Simulation summary

## tetragonal HfO2, Li_{i} defect
HSE06 results
distance between Li and its nearest neighbor O in the +1 charge state: 1.93 Å

## the gas-phase reaction W(NtBu)2Et2 → W(NtBu)2Et + Et
a collision-limit estimate on ωB97M(2)//PBE0-D3(BJ) results
remark: not checked against measurements
log10 k_∞ (s⁻¹), upper bound, 200 °C: -14.9
log10 k_∞ (s⁻¹), upper bound, 300 °C: -8.7
log10 k_∞ (s⁻¹), upper bound, 400 °C: -4.4

## a (001) superlattice of rutile TiO2 and HfO2, 1 and 3 cation planes in turn, stress-free, space group Cmmm
DD-PBE0 on r2SCAN+rVV10 geometries results
remark: not checked against measurements
calculated band-gap energy: 4.40 eV

## amorphous WO3, OH coverage 4.1 nm⁻² (native WOx model), reaction HfCpCl3 → Hf(C5H5)Cl2* + Cl* (HfCpCl3 = trichloro(cyclopentadienyl)hafnium), 1.46 nm² supercell, gas pressure 10 Pa
transition-state theory on r2SCAN+rVV10 results
remark: this method missed its lab check on sticking probabilities; one patch of a glass that a learned potential made; with estimated vibrations
log10 of the prefactor of the reaction from the adsorbed state in s⁻¹ at 250 °C: 11.5
base-10 logarithm of the unimolecular rate constant from the adsorbed state in s⁻¹ at 250 °C: 0.2

## aqueous oxidation of the Si-Si bond of SiH-Si at a corner of a ten-atom cage cut from silicon and capped with H, as on a (111) face (a cluster model of silicon) by HO2⁻, 3 more waters included explicitly, 1 mol dm⁻³ etchant, oxidation proceeds stepwise
ωB97M-V/SMD//B3LYP-D4 results
remark: this method missed its lab check
free energy of activation ΔG_act (25 °C, max. rise from reactants or any prior minimum): 45.3 kJ/mol
decadic logarithm of the Eyring–Polanyi rate per bond in s⁻¹ at 25 °C with etchant at 1 mol dm⁻³: 4.9
common logarithm of the per-bond second-order rate constant k_2 in L mol⁻¹ s⁻¹ (Eyring theory, 25 °C, infinite dilution): 4.9

## pristine W(110), reaction SiMe3(NMe2) → SiMe3* + NMe2* (SiMe3(NMe2) = (dimethylamino)trimethylsilane), simulation cell cross-section 1.13 nm²
RPBE//r2SCAN+rVV10 results
remark: not checked against measurements
final-state energy with products adsorbed, relative to reactants at infinite separation: -0.32 eV

## surface-hydroxylated anatase TiO2(001) (4.7 OH_t/nm²), O atom (in Cl2HOTi; bonded to H and Ti, and to Ti of the surface) of the adsorbed product of the step O-TiCl3* + H2O → O-TiCl2(OH)* + HCl (earlier: TiCl4 binds at O-H and loses Cl as HCl), surface coverage 0.78 nm⁻²
r2SCAN on r2SCAN+rVV10 geometries results
remark: the real surface's full reconstruction is left out; the product may have lower forms
atoms-in-molecules (AIM) charge on O in the ground state: -1.29 e
net Bader charge of the core-ionized oxygen atom, core-hole charge included: -0.81 e
increase in the adsorbate's Bader electron population with the core hole (an overestimate of the charge transfer): 0.27

## alpha-Al2O3, Sr_{Al} defect
HSE06 results
remark: a lower state may be missing; a charge may not be stable; the host's gap may be too narrow; not checked against measurements
(+1/0) charge transition level above the VBM: 1.06 eV
(+1/0) charge transition level below the CBM: 7.05 eV
(0/−1) charge transition level above the VBM: 1.27 eV
(0/−1) charge transition level below the CBM: 6.84 eV